WC gives indium replacing germanium (In_Ge) in GeCS4 in I-4 (1 in 5) (remark: doubtful: the moment doesn't fit the electron count, so bands are partly filled on this k-mesh) a net spin magnetic moment per cell of 0.623 μB and a maximum local spin moment of 0.047 μB.
LDA predicts that tin replacing bismuth (Sn_Bi) in KBiF6 (potassium hexafluorobismuthate) in P42/mcm (1 in 4) (remark: doubtful: it relaxed to a cell whose proportions differ from the given one's by over 8%) has a net spin magnetic moment per cell of 1 μB and a maximum local spin moment of 0.152 μB.
GGA-PBE predicts that neutral antisite cobalt on the lithium sublattice (Co_Li) in LiScCoH5 in P4/nmm (32-atom cell) has a net spin magnetic moment per cell of 2.001 μB.
LDA predicts that a neutral nitrogen self-interstitial (N_i) in Ga2InN3 in P3m1 (24-atom cell) has a net spin magnetic moment per cell of 1.042 μB and a maximum local spin moment of 0.487 μB.
LDA gives a neutral hafnium self-interstitial (Hf_i) in HfSn2S5Se in P3m1 (36-atom cell) a net spin magnetic moment per cell of 0.000 μB and a maximum local spin moment of 0.000 μB.
HSEsol gives cadmium replacing lead (Cd_Pb) in antiperovskite Ca3PbO (1 in 8) (remark: doubtful) a net spin magnetic moment per cell of 0.000 μB.
GGA-PBEsol gives Zn substituting for Al (site 2 of 3) in Al5P3Sb2 in I-4m2 (4% Zn) (remark: doubtful) a net spin magnetic moment per cell of 0.363 μB and a maximum local spin moment of 0.015 μB.
GGA-PBEsol predicts that a neutral strontium monovacancy (V_Sr) (6-fold site) in Sr2SbCl in P3m1 (36-atom cell) (remark: doubtful: the moment doesn't fit the electron count, so bands are partly filled on this k-mesh) has a net spin magnetic moment per cell of 0.519 μB and a maximum local spin moment of 0.057 μB.